Q: What does r2SCAN give for PdAuZn5 (P4/mmm)?
A: The density of states at the Fermi energy is 0.29 per eV per atom.

Q: What does r2SCAN give for La3Ir2Ga3 (Cmcm)?
A: The interband ε2 at 0.5 eV is 85, the interband ε2 at 0.75 eV is 52, the interband ε2 at 1 eV is 35, the interband ε2 at 1.25 eV is 25, the interband ε2 at 1.5 eV is 21 and the interband ε2 at 2 eV is 18.

Task: estimate the r²SCAN+U result for NaCu(SO4)F (C2/c).
Answer: largest sphere-integrated spin magnetisation 0.77 μB, average spin splitting in the highest 1 eV of occupied states 0.042 eV, mean spin splitting ⟨ΔEs⟩ of the empty bands (lowest 1 eV) 0.015 eV and relative energy of the lowest-lying non-altermagnetic spin structure (lowest altermagnet taken as zero) 0.1 meV per magnetic atom

Task: estimate the r²SCAN+rVV10 result for NaCmSe2 (R-3m).
Answer: net magnetic moment 0.00 μB per formula unit

Task: estimate the r2SCAN result for La8Co3Pt (P1).
Answer: logarithmic volume derivative of the magnetic moment 3.73 and bulk modulus of elasticity 32.4 GPa

Task: estimate the r²SCAN+rVV10 shifted to the HSE06 gap result for KNaVSe3 (C2/c).
Answer: computed offset of the absorption onset above the band gap 0.30 eV, photon energy hν at the 10 per micron onset of direct absorption 2.19 eV, α at 589 nm (direct transitions only) 4.7 per μm and η_max of an ideal 0.5 μm thick solar cell (direct transitions only) 23.8 %

Task: estimate the r2SCAN result for La3Sc2Ag3 (Immm).
Answer: logarithmic volume derivative of the magnetic moment 0.33 and bulk modulus of elasticity 53.1 GPa

Q: What does r²SCAN+rVV10 give for Al(C4O4)(OH)·3H2O (P-1)?
A: The second-order elastic constant C24 is -4.4 GPa, the second-order elastic constant C25 is -0.7 GPa, the second-order elastic constant C26 is 12.0 GPa, the second-order elastic constant C34 is -15.9 GPa, the second-order elastic constant C35 is -3.8 GPa and the second-order elastic constant C36 is 1.1 GPa.

Task: estimate the r2SCAN result for ScPdPtIn (F-43m).
Answer: CIE L* 70, CIELAB a* (+ red, − green) 17, b* (CIELAB color) 9 and colour coordinate C* (CIELAB) 19

Task: estimate the r2SCAN result for Y6Ge2SbS3 (C2/m).
Answer: atomic volume 24 Å³/atom

Task: estimate the r2SCAN result for Ca2Ga3Si (Pmm2).
Answer: second-order elastic constant C11 162 GPa, second-order elastic constant C12 13.5 GPa, second-order elastic constant C13 43.4 GPa, second-order elastic constant C22 90.2 GPa, second-order elastic constant C23 11.3 GPa and second-order elastic constant C33 171 GPa

Q: What does r²SCAN+U give for Na2MoF5 (C2/c)?
A: The Na-site Vzz is -0.62 ×10²¹ V/m², the EFG asymmetry parameter η at the Na site is 0.69, the Na quadrupolar coupling magnitude is 1.56 MHz, the highest Na NQR frequency is 0.842 MHz, the Mo-site Vzz is 9.78 ×10²¹ V/m² and the EFG asymmetry parameter η at the Mo site is 0.35.

Q: What does r2SCAN give for WGe2 (I4/mmm)?
A: The reflectivity (450 nm) is 59 %, the reflectivity (550 nm) is 56 %, the reflectivity (633 nm) is 57 % and the reflectivity (650 nm) is 58 %.

Q: What does r2SCAN give for ordered Mg1.5Zn0.5Ga (Ibam)?
A: The reflectivity (450 nm) is 78 %, the reflectivity (550 nm) is 75 %, the reflectivity (633 nm) is 67 % and the reflectivity (650 nm) is 66 %.

Task: estimate the r2SCAN result for CaZnGa (P-6m2).
Answer: interband ε2 at 0.5 eV 6.2, interband ε2 at 0.75 eV 15, interband ε2 at 1 eV 20, interband ε2 at 1.25 eV 13, interband ε2 at 1.5 eV 22 and interband ε2 at 2 eV 19

Task: estimate the HSE06 result for Ca2Ir4Ge3Si (P-4m2).
Answer: computed band gap 0.0 eV